formula & space group & theory & result \\
\hline
Mn4FeNi15 & P4/mmm & DFT-r2SCAN & N_3d(E_F) of Mn in states/(eV·Mn atom) 0.16; N_3d(E_F) of Fe in states/(eV·Fe atom) 0.14; N_3d(E_F) of Ni in states/(eV·Ni atom) 0.39 \\
B2Mo2Rh & Immm, orthorhombic & DFT-r2SCAN & N_4d(E_F) of Mo in states/(eV·Mo atom) 0.61; N_4d(E_F) of Rh in states/(eV·Rh atom) 0.52; N_2p(E_F) of B in states/(eV·B atom) 0.077 \\